Calculated properties

formula & case & theory & remark & base-10 logarithm of the per-site rate (s⁻¹, per free site) of barrier crossing from the gas at 1 Torr and 400 °C & base-10 logarithm of the per-site rate (s⁻¹, per free site) of barrier crossing from the gas at 1 Torr and 600 °C & base-10 logarithm of the per-site rate (s⁻¹, per free site) of barrier crossing from the gas at 1 Torr and 800 °C & base-10 logarithm of the per-site rate (s⁻¹, per free site) of barrier crossing from the gas at 1 Torr and 1000 °C & lg(k/s⁻¹), adsorbed state → TS, at 400 °C & lg(k/s⁻¹), adsorbed state → TS, at 600 °C \\
\hline
clean Si(001)-2×1 & reaction SiH2Cl2(g) → SiH2Cl* + Cl* (dissociative adsorption; the two halves go to the two atoms of one dimer) at whichever two nearby dimer atoms give the lowest path (bare Si and bare Si), 2.36 nm² cell & transition-state theory on HSE06-D3(BJ)//r2SCAN+rVV10 & r2SCAN+rVV10 missed its lab check on barriers & 4.4 & 3.7 & 3.3 & 3.1 & 11.6 & 11.7 \\